r²SCAN+rVV10 gives C<sub>10</sub>H<sub>16</sub>N<sub>4</sub>O<sub>2</sub> in #2 a formation energy of -0.2 eV per atom.

DFT (r2SCAN) predicts that Sr2NpTiO6 in C2/m has a formation energy of -3.4 eV per atom.